Calculated properties

formula	space group	system	functional	remark	result
amorphous Al₂O₃ with 7.2 OH/nm²	-	MoCl5 adsorbed on a full inhibitor layer of benzenethiol (bound by PhSH + OH* → C6H5S* + H2O; 2.7 per nm²), less one molecule per cell,, supercell area of 1.11 nm²	r2SCAN+rVV10	not checked against measurements; one patch of a glass that a learned potential made; the slab has a lower form	molecular adsorption energy (negative if bound) -1.69 eV
aqueous [Fe(C3H4N2)(H2O)5]²⁺	-	octahedral, quintet, ligand bound by 1 ring N, protonated at ring N; ligand, in any protonation state: imidazole	ωB97M-V/SMD//B3LYP-D4 with 12 explicit outer waters	-	total intrinsic atomic orbital charge on the outer waters 0.61 e
tungstenite (S₂W)	P6₃/mmc	Sb on the S site (Sb(S))	r2SCAN+rVV10 with HSE06 band edges	this method missed its lab check	highest stable charge 0.00 e; lowest stable charge -1 e
ceria (CeO2)	Fm-3m	As on O's site, in the growth that favours it most, with chemical potentials relative to the elements of 0 eV for As and -3.28 eV for O	r2SCAN with HSE06 band edges	not checked against measurements	formation energy with Fermi level at valence band top (charge +4) -5.15 eV; formation energy with Fermi level at valence band top (charge +3) -3.23 eV; formation energy with Fermi level at valence band top (charge +2) -0.35 eV
silanol-terminated SiO₂(101) in the α-cristobalite structure, αOH = 4.9 OH/nm² (single silanols only)	-	reaction O-SiPh(OMe)2* + H2O → O-Si(OH)(OMe)2* + C6H6 (co-reactant's ligand exchange; following O-H* + SiPh(OMe)3 → O-SiPh(OMe)2* + MeOH; the grafted Si is bonded to one O of the surface), surface supercell of 1.63 nm²	r2SCAN+rVV10	this method missed its lab check on barriers	activation barrier (from the adsorbed state) 2.08 eV; transition-state energy (relative to the separated reactants) 1.31 eV; reverse barrier (from the adsorbed products) 2.55 eV
Nb on Mo's site beside a vacancy of S in free-standing monolayer 2H-MoS2	-	-	r2SCAN+rVV10	not checked against measurements	formation energy when neutral (from bcc Nb, bcc Mo and α-S) 2.38 eV
the gas-phase reaction BiCl2(SMe) → BiCl2 + SMe	-	-	a collision-limit estimate on PBE0-D3(BJ)	not checked against measurements	log10 of an upper bound on the high-pressure rate constant in s⁻¹ (200 °C) -5.3; log10 of an upper bound on the high-pressure rate constant in s⁻¹ (300 °C) -1.2; log10 of an upper bound on the high-pressure rate constant in s⁻¹ (400 °C) 1.8
c-Si	-	vacancy–Li defect pair (V(Si)–Liᵢ), spin magnetic moments of 3 and 2 μB in charge states 0 and -1, respectively	r2SCAN	the spin is unsure; such values missed their lab check	emission width at 0 K (electron capture at charge 0) 0.05 eV; emission width at 0 K (hole capture at charge -1) 0.12 eV